In$_{2}$Ga$_{4}$AsN$_{5}$ (space group Cm, no. 8)
functional: PET-OMat-S (machine-learned potential)
longitudinal sound speed in the polycrystalline material: 5.685 km/s
v$_{t}$ (polycrystal): 3.141 km/s
θ$_{D}$ from the mean sound velocity: 424.1 K